{"formula": "VClBr₃", "sg": "Pmn2₁, No. 31", "case": "1.5 GPa", "xc": "r2SCAN+D3(BJ)", "lattice constant a [Å]": 7.385, "lattice constant b [Å]": 6.336, "lattice constant c [Å]": 6.099, "density [g/cm³]": 3.795, "mean distance to the nearest neighbour [Å]": 2.217, "shortest distance from Cl to its first shell of neighbours [Å]": 2.134}
{"formula": "Ga5Al3Te3Se5", "sg": "P3m1", "case": "+3.6% shear strain between [11-20] and [1-100]", "xc": "vdW-DF2", "computed smallest direct gap [eV]": 0.215}
{"formula": "WCo₃Si₅", "sg": "I-4m2, No. 119", "case": "ε_biax = +0.8% in the (001) plane", "xc": "r2SCAN meta-GGA", "density of states within about 0.2 eV of the Fermi level [states/eV per atom]": 0.264, "energy relative to the unstrained cell [meV/atom]": 1.520, "mean in-plane stress, positive in tension [GPa]": 2.502}
{"formula": "copper gallium telluride", "sg": "Pm, No. 6", "case": "ε_biax = -1.6% in the (001) plane", "xc": "r2SCAN+D3(BJ)", "volume [Å³ per atom]": 26}
{"formula": "YFeB", "sg": "P4/nmm, No. 129", "case": "+3% equibiaxial strain in (001), other strain components zero", "xc": "DFT-LDA", "net moment [μB per atom]": 0.0}
{"formula": "Zr₂Co₄MgZn", "sg": "Amm2, No. 38", "xc": "PET-OMat-S (machine-learned potential)", "volume [Å³ per atom]": 14}
{"formula": "Hf₂FeSi", "sg": "I-4m2, No. 119", "xc": "r2SCAN meta-GGA", "remark": "doubtful: the cells may be in different spin or electronic states, so their differences needn't come from the stated change", "volume [Å³ per atom]": 17}
{"formula": "MoWSi4", "sg": "P4/nmm", "case": "+2% biaxial strain in the (001) plane, other dimensions held", "xc": "r2SCAN meta-GGA", "mean distance to the nearest neighbour [Å]": 2.584, "shortest distance from Mo to its first shell of neighbours [Å]": 2.617, "longest distance from Mo to its first shell of neighbours [Å]": 2.647}
{"formula": "InGeBi", "sg": "Cm", "xc": "PET-OMat-S (machine-learned potential)", "energy of formation [eV per atom]": 0.1}
{"formula": "TaMoSSe3", "sg": "P3m1", "xc": "BEEF-vdW", "density of states within about 0.2 eV of the Fermi level [states/eV per atom]": 0.482}
{"formula": "copper germanate", "sg": "R3c, No. 161", "xc": "LDA+SOC", "net moment [μB per atom]": 0.2}
{"formula": "P₄SO₆", "sg": "P2₁/c, No. 14", "case": "2 GPa", "xc": "PBEsol+D3(BJ)", "hole mass (harmonic mean over directions) [m_e]": 0.743}
{"formula": "InGaWO₆", "sg": "P-31c, No. 163", "xc": "HSE06 hybrid DFT", "computed smallest direct gap [eV]": 4.217}
{"formula": "Bi₂Ge₂O₇", "sg": "Fd-3m, No. 227", "case": "+2.4% [001] uniaxial strain, lateral dimensions fixed", "xc": "HSE06 hybrid DFT", "computed smallest direct gap [eV]": 4.219, "hole mass (harmonic mean over directions) [m_e]": 2.375, "energy relative to the unstrained cell [meV/atom]": 6.299, "uniaxial stress, positive in tension [GPa]": 7.477}
{"formula": "Mg₂Al₂ZnS₆", "sg": "C2/m, No. 12", "xc": "BEEF-vdW", "remark": "doubtful", "mean electron mass [electron masses]": 0.44}
{"formula": "Ta₃Si₅Ge", "sg": "C2, No. 5", "xc": "r2SCAN-L", "density of states within about 0.2 eV of the Fermi level [states/eV per atom]": 0.347}
{"formula": "Au₃Ga", "sg": "Immm, No. 71", "xc": "optB86b-vdW", "energy of formation [eV per atom]": -0.1}
{"formula": "HfPt₂SSe₅", "sg": "P3m1, No. 156", "xc": "N12-SX", "computed smallest direct gap [eV]": 1.592}
{"formula": "Ti₆NbAl₅", "sg": "P2/m, No. 10", "case": "4 GPa", "xc": "EV93", "density of states within about 0.4 eV of the Fermi level [states/eV per atom]": 0.798}
{"formula": "C₈H₆N₂O₂Se₄", "sg": "P-1, No. 2", "case": "ε_biax = -0.8% in the (100) plane", "xc": "r2SCAN+D3(BJ)", "lattice constant b [Å]": 5.946, "lattice constant c [Å]": 10.56, "density [g/cm³]": 2.770, "mean distance to the nearest neighbour [Å]": 1.320, "shortest distance from N to its first shell of neighbours [Å]": 1.359, "longest distance from N to its first shell of neighbours [Å]": 1.456}
{"formula": "Ba₂SnTeS₆", "sg": "Pmn2₁, No. 31", "xc": "SevenNet-l3i5 (machine-learned potential)", "volume [Å³ per atom]": 28}
{"formula": "Sr₂Fe₂OSe₂F₂", "sg": "I4/mmm, No. 139", "case": "nonmagnetic calculation", "xc": "DFT (PBEsol)", "density of states within about 0.2 eV of the Fermi level [states/eV per atom]": 1.115, "energy relative to the ferromagnetic start [meV per Fe atom]": 545.2}
{"formula": "C₂₀H₁₀N₂", "sg": "P-1, No. 2", "case": "2 GPa", "xc": "rVV10", "mean electron mass [electron masses]": 2.36}
{"formula": "Rb2TeO2F4", "sg": "I4/m", "xc": "DFT (PBEsol)", "remark": "doubtful: two programs disagree under PBEsol", "volume [Å³ per atom]": 19}
{"formula": "C₂₈H₁₀F₈Se₄", "sg": "P2₁/c, No. 14", "case": "in the unit cell of C₂₈H₁₀F₈S₄", "xc": "HSE06+D3", "computed band gap [eV]": 2.0}
{"formula": "C₁₀H₄F₂O₂S", "sg": "Pnma, No. 62", "xc": "HSE06+D3", "computed smallest direct gap [eV]": 4.672}
{"formula": "Li2SiTeO6", "sg": "R3", "xc": "PET-OMat-S (machine-learned potential)", "lowest optical phonon at the zone centre (negative if imaginary) [cm⁻¹]": 200.8}
{"formula": "Sn₂VTe₄", "sg": "P-1, No. 2", "xc": "DFT (PBEsol)", "density [g/cm³]": 6.691, "mean distance to the nearest neighbour [Å]": 2.807, "lattice constant a [Å]": 4.172, "lattice constant b [Å]": 7.005, "lattice constant c [Å]": 7.637, "mean distance from the Sn site to its 6 nearest neighbours [Å]": 3.131}
{"formula": "Hg₃Zn₅S₆Se₂", "sg": "P3m1, No. 156", "xc": "r2SCAN meta-GGA", "density [g/cm³]": 5.864, "mean distance to the nearest neighbour [Å]": 2.408, "lattice constant a [Å]": 3.971, "lattice constant c [Å]": 26.53, "mean distance from the Hg site to its 4 nearest neighbours [Å]": 2.563}
{"formula": "Li₆TaBiO₈", "sg": "Fmm2, No. 42", "case": "uniaxial [010] strain of -2%", "xc": "HSE06 hybrid DFT", "mean electron mass [electron masses]": 1.08}
{"formula": "Hg₃Zn₃Se₄Te₂", "sg": "P3m1, No. 156", "case": "ε_biax = +2% in the (0001) plane", "xc": "r2SCAN meta-GGA", "energy relative to the unstrained cell [meV/atom]": 5.850, "mean in-plane stress, positive in tension [GPa]": 1.687}
{"formula": "Lu₂OS₂", "sg": "P2₁/c, No. 14", "case": "5 GPa", "xc": "r2SCAN meta-GGA", "mean electron mass [electron masses]": 1.61}